Formula  Space group  Theory  ΔE_f [eV atom⁻¹]
Ga4AlP3Sb2  Imm2  DFT (r2SCAN)  -0.36